First-principles data

atomic Cl adsorbed on bare amorphous InGaZnO$_4$, adsorbate density 0.86 nm^-2 by RPBE-D3//r2SCAN+rVV10 (remark: not checked against measurements; the gap nearly closes, so it's sensitive to the cell and method; one small patch, and a learned potential made the glass) => electronic adsorption energy ΔE$_{ads}$, exothermic negative -1.85 eV, adsorption energy referenced to half a gas-phase Cl$_2$ molecule -0.56 eV
AlMe2Cl adsorbed on hydroxylated monoclinic ZrO2(-111), with 2.3 terminal OH, 2.3 bridging OH and 2.3 H2O per nm², coverage 0.75 per nm², intact by rev-vdW-DF2//r2SCAN+rVV10 (remark: not checked against measurements; counts from the monomer, though the vapour can be largely dimers; a bond of the surface opens) => electronic adsorption energy ΔE$_{ads}$, exothermic negative -1.94 eV
SiCl$_3$OC(CH$_3$)(CHC(CH$_3$)(O))/CoSi$_2$(111) (Si-terminated) by rev-vdW-DF2 (remark: this method missed its lab check; a lower, chelated state may have been missed) => adsorbate binding energy (negative = attractive) -1.24 eV, formation energy with respect to gaseous CH$_4$, H$_2$O, SiH$_4$, HCl and H$_2$ 1.26 eV
EtSH adsorbed on chlorinated monoclinic HfO2(-111), with 2.3 terminal Cl and 6.9 bridging Cl per nm², molecularly adsorbed at 0.76 per nm² by RPBE-D3//r2SCAN+rVV10 (remark: not checked against measurements) => electronic adsorption energy ΔE$_{ads}$, exothermic negative -0.40 eV